Q: What does GGA-PBEsol give for a neutral hafnium vacancy defect in ordered Hf<sub>0.5</sub>Zr<sub>0.5</sub>O<sub>2</sub> in #88 (24-atom cell)?
A: The net spin moment of the cell is 4 μB.

Task: estimate the GGA-PBE result for carbon substituting for nitrogen (site 4 of 6) in In<sub>3</sub>GaAl<sub>2</sub>N<sub>6</sub> in #156 (1 in 18) (remark: doubtful).
Answer: net spin moment of the cell 0.107 μB and largest spin moment on one atom 0.052 μB